DFT results

Q: What does r2SCAN+rVV10 give for the (10-10) face of hexagonal Ni3Sn (slab thickness = 4.5 Å)?
A: The work function is 4.68 eV.

Task: estimate the OFR2 result for the (100) face of monoclinic Ge4MoRu (P2_1/m) (slab thickness = 6.3 Å).
Answer: work function 4.56 eV

Q: What does HSE06 give for a sheet of NbW2S5Te (remark: doubtful)?
A: The work function is 5.44 eV.

Task: estimate the PBEsol result for the (0001) surface of Sc4Ir3 (R-3m) (7.3 Å film).
Answer: work function 2.82 eV

Task: estimate the vdW-DF result for the (101) face of tetragonal NiSi2Ti (P4/nmm) (slab thickness = 9.8 Å).
Answer: work function 4.72 eV

Q: What does PBEsol give for the (110) face of monoclinic C3N2Ti6 (C2/m) (slab thickness = 8.7 Å)?
A: The work function is 2.89 eV.

Q: What does r2SCAN+D3(BJ)+SOC give for the (111) surface of Mg6Ga2N (Fm-3m) (5.0 Å film) (remark: doubtful)?
A: The work function is 3.99 eV.

Task: estimate the r2SCAN result for the (110) surface of CaLaPdAu (F-43m) (5.1 Å film).
Answer: work function 2.64 eV

Q: What does r2SCAN-L give for a sheet of Cu2TiTe3?
A: The work function is 4.48 eV.

Q: What does AM05 give for the (10-10) surface of MgHfSn2 (R-3m) (8.6 Å film)?
A: The work function is 3.52 eV.

Task: estimate the r2SCAN result for the (100) face of monoclinic NbTa6 (C2/m) (slab thickness = 15.4 Å).
Answer: work function 4.10 eV

Task: estimate the r2SCAN result for the (0001) face of hexagonal Co3Ni3Pt (P6_3/m) (slab thickness = 4.1 Å).
Answer: work function 5.00 eV